Simulation summary

| crystal | symmetry | case | theory | result | expt. |
|---|---|---|---|---|---|
| La2AgGe3Si3 | Amm2 | - | SevenNet-0 (machine-learned potential) | E_f -0.34 eV/atom | - |
| PtMn3 | Pm-3m | - | SevenNet-l3i5 (machine-learned potential) | incompressibility 262 GPa | bulk modulus 111 GPa |
| Al3P2As | P3m1 | - | PBE | electron band mass 0.33 m₀ | - |
| CoIrCl6 | - | 2D form, +2.25% in-plane biaxial strain | TPSS | electron affinity (EA) 5.45 eV | - |